Calculated properties

| formula | space group | system | functional | remark | surface energy per unit area [J m⁻²] | experimental value |
|---|---|---|---|---|---|---|
| tetragonal SiS2 | I-42d | (110) surface, 10.0 Å film | GGA-PBEsol | doubtful: it includes the strain energy of another functional's geometry | 0.67 | - |
| hexagonal close-packed aluminium (10-10) | - | 9.9 Å thick | MS2 | doubtful: it includes the strain energy of another functional's geometry | 0.99 | Al (fcc, Fm-3m): mean surface energy 1.1 J/m² |
| Al3B2P5 (100) | No. 44 | 5.4 Å thick | PET-OMAD-S (machine-learned potential) | - | 1.11 | - |
| PtPdGeSi | P21/m | (010) surface, 5.4 Å film | PET-OMat-S (machine-learned potential) | - | 1.12 | - |
| NiFe | R-3m | (10-10) surface, 5.7 Å film | EAM (force field) | - | 1.78 | - |
| body-centered cubic molybdenum (111) | - | 4.6 Å thick | CHGNet 0.3.0 (machine-learned potential) | - | 2.48 | Mo (bcc, Im-3m): mean surface energy 2.2 J/m² |
| rock-salt barium monotelluride (110) | No. 225 | 5.0 Å thick | GGA-PBE | - | 0.40 | - |
| orthorhombic PtSi | Pnma | (001) surface, 14.8 Å film | PET-MAD-S 1.6 (machine-learned potential) | - | 1.59 | - |
| Ti2N2O (010) | No. 9 | 7.7 Å thick | GGA-PBE | - | 1.07 | - |
| TiAs (titanium monoarsenide) | No. 194 | (11-20) facet, 3.6 Å thick | GGA-PBEsol | - | 1.18 | - |
| InAlP2 | P3m1 | (11-20) surface, 6.0 Å film | GGA-PBEsol | - | 0.78 | - |
| NiAs-type chromium(II) telluride (10-10) | - | 7.0 Å thick | revPBE | doubtful: it includes the strain energy of another functional's geometry | 0.24 | - |
| hexagonal niobium disilicide (0001) | - | 4.4 Å thick | LDA | doubtful: it includes the strain energy of another functional's geometry | 2.48 | - |
| PtRh (10-10) | No. 166 | 3.9 Å thick | PET-OMat-S (machine-learned potential) | - | 2.02 | - |
| Ni | Fm-3m | (111) surface, 16.0 Å film | EAM (force field) | - | 1.44 | Ni (Fm-3m): mean surface energy 1.82 J/m² |
| trigonal tellurium (0001) | - | 11.9 Å thick | LDA | - | 0.40 | - |